Calculated properties

At the PET-OMat-S (machine-learned potential) level, platinum (-1.6% uniaxial strain along [110]) shows a strain-induced change in total energy of 2.162 meV/atom and a uniaxial tensile stress (negative in compression) of -2.832 GPa.

At the PET-MAD-S 1.6 (machine-learned potential) level, antifluorite lithium selenide (+2% uniaxial strain along [111], other dimensions held) shows a strain-induced change in total energy of 1.643 meV/atom and a uniaxial tensile stress (negative in compression) of 1.402 GPa.

According to GFN1-xTB (tight binding), gallium(III) arsenide (-1% uniaxial strain along [110]) has a strain-induced change in total energy of 0.610 meV/atom and a uniaxial tensile stress (negative in compression) of -0.811 GPa.

According to r2SCAN meta-GGA, CaZn₂Sb₂ in P-3m1 (+2% biaxial strain in the (0001) plane, other dimensions held) has a strain-induced change in total energy of 7.919 meV/atom and a mean biaxial stress (tension positive) of 2.349 GPa.

At the DFT-LDA level, AlBN₂ in Pm (+3.6% shear strain between [010] and [100]) shows a strain-induced change in total energy of 1.230 meV/atom and a shearing stress of 1.191 GPa.

At the GFN1-xTB (tight binding) level, BN in F-43m (-4.5% biaxial strain in the (001) plane, other dimensions held) shows a strain-induced change in total energy of 78.87 meV/atom and a mean biaxial stress (tension positive) of -52.45 GPa.

At the PBE+rVV10L level, brucite (MgH₂O₂) (-0.5% uniaxial strain along [11-20]) shows a strain-induced change in total energy of 0.153 meV/atom and a uniaxial tensile stress (negative in compression) of -0.742 GPa.

At the PET-MAD-S 1.6 (machine-learned potential) level, Ag in Fm-3m (+4.5% shear strain between [110] and [001]) shows a strain-induced change in total energy of 4.617 meV/atom and a shearing stress of 1.866 GPa.

At the DFT (PBEsol) level, K2S in Fm-3m (+2% uniaxial strain along [111]) shows a strain-induced change in total energy of 0.890 meV/atom and a uniaxial tensile stress (negative in compression) of 0.457 GPa.

At the rev-vdW-DF2 level, GaAlP2 in P3m1 (-1% biaxial strain in the (0001) plane) shows a strain-induced change in total energy of 2.590 meV/atom and a mean biaxial stress (tension positive) of -1.975 GPa.

According to PET-OMAD-S (machine-learned potential), wurtzite AlN in P63mc (+2% uniaxial strain along [11-20]) has a strain-induced change in total energy of 3.893 meV/atom and a uniaxial tensile stress (negative in compression) of 5.813 GPa.

According to PET-OMat-S (machine-learned potential), sodium indate in R-3m (+0.5% uniaxial strain along [0001]) has a strain-induced change in total energy of 0.129 meV/atom and a uniaxial tensile stress (negative in compression) of 0.616 GPa.

According to DFT (PBEsol), gamma-titanium aluminide in P4/mmm (+3% biaxial strain in the (001) plane, other dimensions held) (remark: doubtful) has a strain-induced change in total energy of 22.36 meV/atom.

At the DFT (PBEsol) level, LiBGeO4 in I-4 (+0.8% biaxial strain in the (001) plane) shows a strain-induced change in total energy of 0.363 meV/atom and a mean biaxial stress (tension positive) of 1.047 GPa.

At the DFT (PBEsol) level, cubic triniobium tin (+1.5% biaxial strain in the (001) plane, other dimensions held) (remark: doubtful) shows a strain-induced change in total energy of 7.190 meV/atom.

At the rigid-ion Morse (force field) level, rutile stannic oxide in P4₂/mnm (-0.75% biaxial strain in the (001) plane) shows a strain-induced change in total energy of 1.712 meV/atom and a mean biaxial stress (tension positive) of -3.112 GPa.

At the PET-OMat-S (machine-learned potential) level, indium(III) nitride (-1.6% biaxial strain in the (0001) plane) shows a strain-induced change in total energy of 6.187 meV/atom and a mean biaxial stress (tension positive) of -3.990 GPa.

At the DFT (PBEsol) level, B1 strontia (-3% biaxial strain in the (001) plane) shows a strain-induced change in total energy of 22.60 meV/atom and a mean biaxial stress (tension positive) of -7.679 GPa.

At the RPBE level, ordered Sc₀.₅Al₀.₅N in P4/nmm (+1.6% biaxial strain in the (001) plane) shows a strain-induced change in total energy of 5.153 meV/atom and a mean biaxial stress (tension positive) of 4.977 GPa.

At the GFN1-xTB (tight binding) level, alpha-tin in Fd-3m (+4.5% biaxial strain in the (001) plane, other dimensions held) shows a strain-induced change in total energy of 50.22 meV/atom and a mean biaxial stress (tension positive) of 4.758 GPa.

According to PET-MAD-S 1.6+D3(BJ) (machine-learned potential), NaZnAs in P4/nmm (-2.25% biaxial strain in the (001) plane) has a strain-induced change in total energy of 7.154 meV/atom and a mean biaxial stress (tension positive) of -2.746 GPa.

According to r2SCAN+D4, silicon carbide in P3m1 (+1.5% biaxial strain in the (0001) plane, other dimensions held) has a strain-induced change in total energy of 8.309 meV/atom and a mean biaxial stress (tension positive) of 8.391 GPa.

According to PET-OMAD-S (machine-learned potential), TiSi₂C₃ in I-4m2 (+1% biaxial strain in the (001) plane) has a strain-induced change in total energy of 2.232 meV/atom and a mean biaxial stress (tension positive) of 3.138 GPa.

At the CHGNet 0.3.0 (machine-learned potential) level, fluorite-type AuGa₂ (+1.2% uniaxial strain along [001]) shows a strain-induced change in total energy of 0.147 meV/atom and a uniaxial tensile stress (negative in compression) of 0.142 GPa.

According to PET-OMat-S (machine-learned potential), Ti in P6/mmm (-1.5% biaxial strain in the (0001) plane, other dimensions held) has a strain-induced change in total energy of 6.978 meV/atom and a mean biaxial stress (tension positive) of -4.523 GPa.

According to PET-OMAD-S+D3(BJ) (machine-learned potential), cristobalite-type BPO4 in I-4 (+1.5% biaxial strain in the (100) plane) has a strain-induced change in total energy of 2.858 meV/atom and a mean biaxial stress (tension positive) of 2.859 GPa.

At the DFT-LDA level, antifluorite sodium selenide (-2% biaxial strain in the (110) plane) shows a strain-induced change in total energy of 3.467 meV/atom and a mean biaxial stress (tension positive) of -1.171 GPa.

According to DFT (PBEsol), AlBP₂ in R3m (-1% uniaxial strain along [11-20]) has a strain-induced change in total energy of 0.956 meV/atom and a uniaxial tensile stress (negative in compression) of -1.819 GPa.

According to GFN1-xTB (tight binding), ordered In₀.₅Ga₀.₅N in R3m (+1.5% uniaxial strain along [0001]) has a strain-induced change in total energy of 1.212 meV/atom and a uniaxial tensile stress (negative in compression) of 1.773 GPa.

At the SevenNet-l3i5 (machine-learned potential) level, rock-salt tantalum monocarbide (+1% biaxial strain in the (001) plane) shows a strain-induced change in total energy of 4.992 meV/atom and a mean biaxial stress (tension positive) of 6.987 GPa.

At the CHGNet 0.3.0 (machine-learned potential) level, sodium hexafluorophosphate in Fm-3m (+3% biaxial strain in the (001) plane) shows a strain-induced change in total energy of 3.940 meV/atom and a mean biaxial stress (tension positive) of 1.272 GPa.

According to rigid-ion Morse (force field), zinc(II) oxide (-2.25% biaxial strain in the (0001) plane) has a strain-induced change in total energy of 7.566 meV/atom and a mean biaxial stress (tension positive) of -4.792 GPa.